Within ωB97M-V//r2SCAN+rVV10, the reaction [C4H11O2Si]* + Ru(tmm)(CO)3 → [C4H11O2Si]Ru(tmm)(CO)2* + CO (Ru(tmm)(CO)3 = tricarbonyl(trimethylenemethane)ruthenium) at a full inhibitor layer of butyltrihydroxysilane (bound by Si(nBu)(OH)3 + H* → SiC4H11O2* + H2O; 2.8 per nm²), less one molecule per cell, on a-SiO₂ slab with 4.1 surface OH per nm² (1.45 nm² of surface per supercell) (remark: not checked against measurements; from a constrained structure, not a true saddle; one patch of a glass that a learned potential made; the slab has a lower form) is found to have a transition-state energy referenced to the reactants at infinite separation of 1.15 eV and a transition-state energy relative to the adsorbed state of 1.86 eV.

A C atom (in C2H6Al; bonded to 3 H and Al) of reacted AlMe3 (split into C2H6Al (on O and Ru) and CH3 (on Ru)) on 0.25 ML O(hcp)/Ru(0001)-(2×2) (surface coverage 0.99 nm⁻²) was studied in RPBE ΔSCF on r2SCAN+rVV10 geometries (remark: not checked against measurements; other products may be lower), where its C 1s CLS (reference: C bonded to 3 H and Al in TMAl gas, WF of the adsorbate-free surface added) equals -0.87 eV.

a single Mo adatom on Cu(100) with Ir in a quarter of its top layer was studied in DFT (PBEsol) (remark: not checked against measurements; the adatom is metastable, as it's lower once it enters or rearranges the surface; functionals disagree on its spin; the added element's arrangement is assumed), where its adatom migration barrier for hopping in the most favourable direction equals 0.949 eV and its E_exch, barrier for swapping with a top-layer atom equals 0.442 eV.

the gas-phase electron–BOCl₂ collision process yielding the BOCl⁺ fragment ion, a neutral Cl atom and 2 free electrons was studied in B2GP-PLYP-D3(BJ)//ωB97X-D3(BJ) (remark: not checked against measurements), where its Eth (thermochemical, 0 K) equals 13.39 eV.

Within r2SCAN with semicore states, an In atom (bonded to 6 O at 2.12 to 2.26 Å) in amorphous In-Ga-Zn oxide (In:Ga:Zn = 4:1:1) (defect-free, quenched sample 3) (remark: such values missed their lab check, which had only other elements; a learned potential made the glass; the sign means little, as η is near 1) is found to have a C_Q(¹¹⁵In) of 125 MHz.

Within HSE06 on r2SCAN geometries, an O atom (bonded to 1 In and 3 Zn; 3.14 Å from the defect) at an O vacancy holding one H (charge +1; as H on metal; the missing O was bonded to 2 In and 2 Zn; nearest metals Zn at 1.7 Å, In at 2.3 Å, Zn at 2.4 Å, In at 2.8 Å and Zn at 4.3 Å) in reduced-density amorphous InGaZnO₄ (ρ = 5.24 g cm⁻³) (remark: such values missed their lab check; a learned potential made the glass; includes a lasting rearrangement of the glass) is found to have a ¹⁷O C_Q of 3.24 MHz.

Within PBE0-D3(BJ), the gas-phase reaction ReO3H → ReO3 + H (remark: not checked against measurements) is found to have a bond dissociation energy at 298 K (as an enthalpy) of 330.4 kJ mol⁻¹ and a reaction entropy ΔSr (298 K, 1 bar) of 120 J/(mol K).

Within r2SCAN-D4//ωB97X-D3(BJ), the gas-phase dissociative ionization e⁻ + CuCp(CNMe) → CuCp + CNMe⁺ + 2 e⁻ (CNMe: methyl isocyanide) (remark: not checked against measurements) is found to have an Eth (thermochemical, 0 K) of 13.77 eV.

Within r2SCAN-D4//ωB97X-D3(BJ), electron-impact dissociative attachment of Sc(SiH₃)Cl₂ gas forming Sc(SiH₃)Cl and Cl⁻ (remark: not checked against measurements) is found to have an Eth (thermochemical, 0 K) of 1.79 eV.

Within optB88-vdW//rev-vdW-DF2, the surface reaction Me-amd(ads) + H₂O(ads) → HMe-amd(ads) + OH(ads) on Ir(111) (HMe-amd: N,N'-dimethylacetamidine, Me-amd: N,N'-dimethylacetamidinate) (remark: the same calculation in rev-vdW-DF2 missed its lab check; the top lies below the separated reactants or products) is found to have an activation barrier with respect to the separately adsorbed reactants of 0.41 eV.

The Nᵢ defect in β-Si₃N₄ (#176) (charge -3, atom: N with 2 Si at 1.64 Å, 4.4 Å from the defect) was studied in r2SCAN ΔSCF (remark: such values missed their lab check), where its ΔEB(N 1s) relative to the same site in the perfect lattice equals -3.25 eV, its ΔEB(N 1s) relative to the perfect-crystal N site average equals -3.55 eV, its N 1s BE shift due to initial-state effects, relative to the same lattice site in the pristine bulk equals -3.04 eV and its final-state term of the N 1s CLS (referenced to the equivalent site in the defect-free bulk) equals -0.21 eV.

interstitial H near the interface of amorphous HfO2 on amorphous InGaZnO4 (5.8 Å into the amorphous InGaZnO4 from interface 1, bonded to 1 O at charge +1, bonded to 1 Ga + 1 In + 1 Zn at charge -1) was studied in TASK (remark: one site in one model; one charge is only metastable; the glass itself may hold the carrier; the same calculation in HSE06 missed its lab check), where its thermodynamic charge-state transition energy (+1/-1) measured from the valence band top of amorphous InGaZnO₄ equals 2.56 eV.

Within ωB97M-V//r2SCAN+rVV10, SiMe2(NMe2)2 adsorbed on fluorinated wurtzite ZnO(10-10), with 11.9 F per nm² (molecular adsorption, coverage 0.75 nm⁻²) (remark: not checked against measurements; the surface is metastable, as it has a lower form; a bond of the surface opens) is found to have an E_ads (negative for stable adsorption) of -1.70 eV.

C₂H₅ adsorbed on the hydroxylated (0001) surface of α-Al₂O₃, with 15.3 bridging OH groups per nm² (molecular adsorption, coverage 0.73 nm⁻²) was studied in ωB97M-V//r2SCAN+rVV10 (remark: not checked against measurements), where its E_ads (negative for stable adsorption) equals -0.31 eV.

the reaction AlH2* → AlH* + H* on Pt(111) was studied in rev-vdW-DF2, where its stretched Al-H bond length in the TS geometry (bond breaking) equals 2.56 Å, its ν‡ (magnitude of the imaginary frequency, fixed slab) equals 259 cm^-1, its net adsorbate charge at the transition state from Bader analysis equals 1.42 e and its ZPE correction to Ea,fwd equals -0.02 eV.

a supported Ni_6 cluster on bare m-HfO₂(-111) (lowest-energy structure found, unreacted with the surface) was studied in r2SCAN+rVV10 (remark: this method missed its lab check; rests on an intact structure that is metastable against reacting with the surface; the program warned about an electronic state), where its detachment energy of one atom to an isolated adatom equals 1.54 eV.

SiMe3Cl adsorbed on Si(100)-(2×1), with one OH and one H on each dimer, and every OH on the same side of the row (coverage 0.85 per nm², intact) was studied in RPA+rSE@PBEsol//r2SCAN+rVV10 (remark: not checked against measurements), where its E_ads (negative for stable adsorption) equals -0.48 eV.

the AbA-BaB-AbA polytype of 3-layer MoSe₂ (stacking written from the bottom layer up, anion sites capitalized) was studied in r2SCAN+rVV10 (remark: not checked against measurements), where its E_VBM(Γ) − E_vac (top side) equals -5.287 eV, its contribution of layer 1 from the bottom to the valence band maximum equals 20 %, its contribution of layer 2 from the bottom to the valence band maximum equals 59 %, its contribution of layer 3 from the bottom to the valence band maximum equals 20 %, its CB edge position (0.56 of the way from the zone centre to K) vs. top vacuum level equals -4.102 eV and its fraction of the CBM state localized on layer 1 from the bottom equals 25 %.

Within hybrid DFT (HSE06), the As_{O} defect in baddeleyite (ZrO₂) (charge 0, spin 1/2, on the O site with 3 Zr at a mean 2.09 Å, about C1 symmetry, nucleus: As with 4 Zr at 2.49 to 2.83 Å and 3 O at 2.60 to 2.81 Å, part of the defect and with the most spin) (remark: this charge is never the stable one) is found to have a CQ(⁷⁵As) of 266 MHz, a ηQ of 0.43, a spin density integrated over the atom's Voronoi cell of 0.565 electrons, a s-orbital spin population in the atom's PAW sphere of 0.007 electrons, a PAW-sphere p spin population of the atom of 0.326 electrons and a d-orbital spin population in the atom's PAW sphere of 0.004 electrons.

A Ga atom (bonded to 6 O; 3.69 Å from the defect) at interstitial H (charge -1; as a hydroxyl; nearest metals Ga at 2.4 Å, Ga at 2.5 Å, Ga at 2.5 Å, Ga at 2.8 Å and In at 2.9 Å) in amorphous In-Ga oxide (In:Ga = 1:1) was studied in DFT (r2SCAN) (remark: such values missed their lab check; a learned potential made the glass; it may ionize in a larger cell; metals trap two of the electrons, and in HSE06 such forms are almost never as stable as charge +1; includes a lasting rearrangement of the glass), where its ⁷¹Ga NMR quadrupolar coupling parameter C_Q equals -10.0 MHz and its asymmetry parameter η of the electric field gradient tensor equals 0.38.

the gas-phase reaction Ga(NEt2)3 + H2S → Ga(NEt2)2(SH) + HNEt2 was studied in transition-state theory on ωB97M(2)//PBE0-D3(BJ) (remark: not checked against measurements; the reactants first form a complex; the barrier from the reactants' complex may be much higher), where its base-10 logarithm of the per-molecule reaction rate in s⁻¹ at 200 °C and p(co-reactant) = 100 Pa equals 1.6, its base-10 logarithm of the per-molecule reaction rate in s⁻¹ at 300 °C and p(co-reactant) = 100 Pa equals 1.6 and its base-10 logarithm of the per-molecule reaction rate in s⁻¹ at 400 °C and p(co-reactant) = 100 Pa equals 1.6.

a C dangling bond (backed by three C, a C on a Si site of the top layer) near the interface of SiO2 on the polar faces of 4H-SiC (model 4) (0.9 Å into the 4H-SiC from interface 1, the Si face, (0001), of 4H-SiC against SiO2, total charge 0, reaction: C-H + HF → C-F + H2) was studied in HISS (remark: one path at one site in one model; an end point may not be fully relaxed; more than one step, with one saddle converged; a lower spin state wasn't relaxed; not checked against measurements), where its relative energy of the transition structure (zero: neutral passivated defect alone + gaseous HF) equals 4.47 eV.

Within r2SCAN+rVV10, initially bare Si0.5Ge0.5(100), with buckled dimers (p(2×2)), after adsorbing 6.5 F per nm² (periodic surface cell, 1.23 nm² in area) (remark: a rebuilt layer, which a real surface needn't reach; from a provisional projection; one random arrangement of the alloy) is found to have an initial average ICOHP of the back bonds to germanium and silicon left intact by the modification, for surface silicon that binds 1 of the introduced fluorine atoms of -5.48 eV and a mean back-bond ICOHP after the modification step for surface silicon bearing 1 added F (intact bonds to germanium and silicon only) of -5.41 eV.

V_As near the interface of Al₂O₃ with cation-terminated In₀.₅Ga₀.₅As(001) (1.9 Å deep in In₀.₅Ga₀.₅As from its bottom cation-terminated (001) interface with Al₂O₃ (interface 2), site with 2 Ga and 2 In nearest neighbors) was studied in hybrid DFT (HSE06) (remark: one site in one model; includes a wider rearrangement of the stack; the defect moves or rebonds away from this site; this method missed its lab check; includes rebonding), where its ΔQ (+3/+1) equals 20.1 amu^½ Å.